Calculated properties

When the reaction Mo(CO)6 → Mo(CO)5* + CO* at a full inhibitor layer of ethanol (bound by EtOH → C2H5O* + ½ H2; 6.7 per nm²), less one molecule per cell, on bare W(110) (1.48 nm² cell, gas at 10 Pa) is calculated with transition-state theory on r²SCAN+rVV10 (remark: not checked against measurements; from a constrained structure, not a true saddle; the inhibitors move aside, over an unknown barrier; the reference layer relaxed to a lower form; the top may be a constrained point on the way into the layer; with estimated vibrations), the k_B T² d ln k/dT for the reaction from the adsorbed state at 250 °C is 1.53 eV, the log10 of the pre-exponential factor for the reaction from the adsorbed state in s⁻¹ at 250 °C is 10.4, the common logarithm of the forward reaction rate coefficient (per second, from the adsorbed state) at 250 °C is -4.4 and the log10 of the reactive sticking probability at 250 °C is -18.0. We ran transition-state theory on rev-vdW-DF2//r²SCAN+rVV10 on the reaction [C4H9O3P]H* + RuO4 → [C4H9O3P]ORuO2(OH)* at a full inhibitor layer of butylphosphonic acid (bound by BuPO3H2 → PC4H10O3* + ½ H2; 5.4 per nm²) on pristine Cu(111) (1.48 nm² slab cell, gas phase at 10 Pa) (remark: not checked against measurements; the adsorbed precursor is ionized, so this holds only at about one per cell; with estimated vibrations) and found that its k_B T² d ln k/dT for the reaction from the adsorbed state at 250 °C is 0.94 eV and its common logarithm of the forward reaction rate coefficient (per second, from the adsorbed state) at 250 °C is 2.5.